Computed values

At the vdW-DF-cx level, C15 LaIr$_2$ shows an enthalpy of formation of -0.72 eV atom⁻¹.
According to MACE-MPA-0 (machine-learned potential), Ga2Al3Sb4P (Cm) has a G$_H$ of 27.45 GPa, an E$_{Hill}$ of 70.54 GPa, a maximum zone-centre phonon frequency ω$_{max}$ of the modelled cell of 388.6 cm-1, a ΔE$_{mix}$ vs. Cm Ga$_2$Al$_3$Sb$_5$ and Cm Ga$_2$Al$_3$P$_5$ of 33.44 meV per atom, a Poisson's ratio from the Hill-averaged bulk and shear moduli of 0.285 and a Vickers hardness (empirical model) of 4.145 GPa.
At the r²SCAN level, a neutral Cu interstitial in Cs2AgAs (Cmcm) (32-atom cell, from the pure elements) (remark: doubtful) shows a formation energy of 1.87 eV.
According to r²SCAN, a (11-20)-oriented surface of LaCuS$_2$ (P3m1, trigonal) (12.1-Å-thick slab) has a computed minimum direct band gap of 2.028 eV.
At the PET-MAD-S 1.6 (machine-learned potential) level, BaSr$_4$SnS$_6$ (C2/m, monoclinic) shows a bulk modulus B of 51 GPa.
According to HSE06, a (010)-oriented slab of Ru$_2$CuAl$_3$ (approximately 12 Å thick, {110} in cubic notation, with cobalt replacing the outermost ruthenium) has a net magnetic moment μ of 0.28 μB per atom.
At the PBEsol level, Ca substituting for La in La2ZnGe (Fm-3m) (1 in 16) shows a lattice constant a of 7.362 angstrom, a mean distance between the dopant and its 8 nearest neighbours of 3.159 angstrom and a lattice volume change on a per-atom basis of -0.354 %.
According to r²SCAN, a neutral Mo vacancy in ZrMoO4 (Cmmm) (24-atom cell) has an average DOS within approximately ±0.4 eV of the Fermi level of 0.141 states/eV per atom, a degree of spin polarisation around E$_F$ of 64.39 %, a total spin moment per cell of 2 μ_B and a maximum spin magnetic moment on a single atom of 1.175 μ_B.
At the r²SCAN level, a neutral aluminum-on-gold antisite in Mg$_3$Y$_3$Au$_2$Al (P-62m, hexagonal) (27-atom supercell, referenced to the pure elements) shows a formation energy of 1.19 eV.
According to r²SCAN+rVV10, BaSrW$_2$O$_8$ (I-4m2, tetragonal) (remark: doubtful: it includes the strain energy of another functional's geometry) has an enthalpy of formation of -2.84 eV atom⁻¹.
According to r²SCAN, a neutral O interstitial in Ni6Zn2C (P4/mmm) (36-atom cell, from the pure elements) has a formation energy of 0.42 eV.
According to r²SCAN, WMo9Ge4Si2 (P1) has a lattice constant a of 4.942 angstrom, a unit-cell parameter b of 7.343 angstrom and a c lattice constant of 7.347 angstrom.
According to r²SCAN, a neutral magnesium-site vacancy in ordered Mg$_{0.5}$Zn$_{0.5}$Pd (I4/mmm, tetragonal) (32 atoms per supercell) has a mean outward displacement of first-shell atoms from the defect site of -0.051 angstrom and a maximum host-atom displacement of 0.056 angstrom.
At the N12 level, a phosphorus-for-sulfur substitution (site 3 of 5) in Sn$_4$S$_5$SeTe$_2$ (Pm, monoclinic) (site fraction 1/10) shows an average DOS within approximately ±0.4 eV of the Fermi level of 0.231 states/eV per atom.
At the PET-OMat-S (machine-learned potential) level, a cadmium-for-aluminum substitution (site 2 of 5) in NbWAl$_{10}$ (P312, trigonal) (site fraction 1/40) shows a substitution energy of 1.39 eV.
According to r²SCAN+rVV10, a palladium-for-ruthenium substitution in RuIrCo (I4mm, tetragonal) (site fraction 1/9) has a substitution energy of 0.26 eV.